Computed values

Within HISS + transition-state theory with r2SCAN prefactors, interstitial O in a non-crystalline In-Ga-Zn mixed oxide (In:Ga:Zn = 1:2:1 by moles of metal) (site mean) (remark: a learned potential made the glass; not checked against measurements; it may sooner change its charge at some sites; a lower hop is often missed) is found to have a log₁₀(k/s⁻¹) for the lowest-barrier hop of the excess oxide ion, q = -2, 100 °C of -0.3, a log₁₀(k/s⁻¹) for the lowest-barrier hop of the excess oxide ion, q = -2, 250 °C of 3.6 and a log₁₀(k/s⁻¹) for the lowest-barrier hop of the excess oxide ion, q = -2, 400 °C of 5.7.
Within DD-PBE0 + transition-state theory with r2SCAN prefactors, an O vacancy holding one H in amorphous In-Ga-Zn oxide (In:Ga:Zn = 4:1:1) (mean over sites) (remark: a learned potential made the glass; not checked against measurements; in r2SCAN it would probably ionise first at some sites) is found to have a log10 rate constant (s⁻¹) at 100 °C for transfer of H from metal to oxygen forming OH, lowest-barrier path, charge state +1 of -2.0.
interstitial Cl in amorphous Ga-Zn oxide (Ga:Zn = 1:2) (mean over sites) was studied in HISS + transition-state theory with r2SCAN prefactors (remark: a learned potential made the glass; not checked against measurements; a lower hop is often missed; one hop doesn't show how mobile it is), where its log10 of the lowest-barrier hop rate per second, charge -1, Cl moving to another site, at 100 °C equals 0.4, its log10 of the lowest-barrier hop rate per second, charge -1, Cl moving to another site, at 250 °C equals 3.9 and its log10 of the lowest-barrier hop rate per second, charge -1, Cl moving to another site, at 400 °C equals 5.8.
Within HSE06 + transition-state theory with r2SCAN prefactors, interstitial F in amorphous InGaZnO4 (cooled at 3 K/ps) (mean over sites) (remark: a learned potential made the glass; not checked against measurements; a lower hop is often missed; one hop doesn't show how mobile it is) is found to have a log10 of the lowest-barrier hop rate per second, charge -1, F moving to another site, at 100 °C of 0.0, a log10 of the lowest-barrier hop rate per second, charge -1, F moving to another site, at 250 °C of 3.7 and a log10 of the lowest-barrier hop rate per second, charge -1, F moving to another site, at 400 °C of 5.8.
interstitial H in a non-crystalline In-Mg-Zn mixed oxide (In:Mg:Zn = 3:1:2 by moles of metal) (site mean) was studied in r2SCAN + transition-state theory (remark: a learned potential made the glass; not checked against measurements; in r2SCAN it would probably ionise first at some sites), where its log10 of the jump rate in Hz at 100 °C, lowest-barrier H hop between metal neighbours, charge state -1 equals 3.9, its log10 of the jump rate in Hz at 250 °C, lowest-barrier H hop between metal neighbours, charge state -1 equals 6.6 and its log10 of the jump rate in Hz at 400 °C, lowest-barrier H hop between metal neighbours, charge state -1 equals 8.2.
Within r2SCAN + transition-state theory, oxygen interstitial defect in a-In-Zn-O, In/Zn = 1/1 (site mean) (remark: a learned potential made the glass; not checked against measurements; it may sooner change its charge at most sites; a lower hop is often missed) is found to have a log10 of the lowest-barrier hop rate per second, charge 0, O-O bond passing to another pair of O, at 100 °C of -1.9, a log10 of the lowest-barrier hop rate per second, charge 0, O-O bond passing to another pair of O, at 250 °C of 2.4 and a log10 of the lowest-barrier hop rate per second, charge 0, O-O bond passing to another pair of O, at 400 °C of 4.8.
oxygen interstitial defect in a-Ga-Zn-O, Ga/Zn = 2/1 (site mean) was studied in HSE06 (relaxed in HSE06) + transition-state theory with r2SCAN prefactors (remark: a learned potential made the glass; not checked against measurements; it may sooner change its charge at most sites; a lower hop is often missed), where its log10 of the lowest-barrier hop rate per second, charge 0, O-O bond passing to another pair of O, at 100 °C equals -5.7, its log10 of the lowest-barrier hop rate per second, charge 0, O-O bond passing to another pair of O, at 250 °C equals -0.3 and its log10 of the lowest-barrier hop rate per second, charge 0, O-O bond passing to another pair of O, at 400 °C equals 2.7.
Within HSE06 + transition-state theory with r2SCAN prefactors, O-vacancy defect in a-In-Ga-Zn-O of metal composition In:Ga:Zn = 3:2:1 (atomic) (site mean) (remark: a learned potential made the glass; not checked against measurements; leaves out hops that are too fast for the theory, which lowers the mean) is found to have a log10 of the vacancy hop rate (s⁻¹), lowest-barrier hop, charge state +2, 100 °C of 4.0.
Within DD-PBE0 + transition-state theory with r2SCAN prefactors, interstitial Cl in a non-crystalline In-Ga-Zn mixed oxide (In:Ga:Zn = 4:2:3 by moles of metal) (site mean) (remark: a learned potential made the glass; not checked against measurements; a lower hop is often missed; one hop doesn't show how mobile it is) is found to have a log10 of the lowest-barrier hop rate per second, charge -1, Cl moving to another site, at 100 °C of -3.0, a log10 of the lowest-barrier hop rate per second, charge -1, Cl moving to another site, at 250 °C of 1.5 and a log10 of the lowest-barrier hop rate per second, charge -1, Cl moving to another site, at 400 °C of 4.0.
chlorine interstitial defect in a-Ga-Zn-O, Ga/Zn = 5/1 (site mean) was studied in HISS + transition-state theory with r2SCAN prefactors (remark: a learned potential made the glass; not checked against measurements; a lower hop is often missed; one hop doesn't show how mobile it is), where its log10 of the lowest-barrier hop rate per second, charge -1, Cl moving to another site, at 100 °C equals -4.8, its log10 of the lowest-barrier hop rate per second, charge -1, Cl moving to another site, at 250 °C equals 0.4 and its log10 of the lowest-barrier hop rate per second, charge -1, Cl moving to another site, at 400 °C equals 3.3.
Within HSE06 (relaxed in HSE06) + transition-state theory with r2SCAN prefactors, interstitial H in a non-crystalline In-Sn-Zn mixed oxide (In:Sn:Zn = 4:1:1 by moles of metal) (site mean) (remark: a learned potential made the glass; not checked against measurements; in r2SCAN it would probably ionise first at some sites; a larger cell would probably lower r2SCAN's barrier at some sites) is found to have a log10 of the jump rate in Hz at 100 °C, lowest-barrier H hop between metal neighbours, charge state -1 of 3.5, a log10 of the jump rate in Hz at 250 °C, lowest-barrier H hop between metal neighbours, charge state -1 of 6.3 and a log10 of the jump rate in Hz at 400 °C, lowest-barrier H hop between metal neighbours, charge state -1 of 7.8.